When acac adsorbed on Al/Sc-terminated Al3Sc(111) (acac: acetylacetonate) is calculated with optB88-vdW//rev-vdW-DF2 (remark: the same calculation in rev-vdW-DF2 missed its lab check), the energy of formation from CH4(g), H2O(g) and H2(g) is 2.64 eV.
We ran RPBE on C at the Σ3(111)[1-10] symmetric tilt CTB of fcc Cu (boundary loaded with 1.51 solute atoms per nm²) (remark: the same calculation in r2SCAN missed its lab check; the solute's site lies off the boundary plane) and found that its minimum segregation energy over all sites, relative to the most stable bulk Cu site (negative if bound) is -0.03 eV.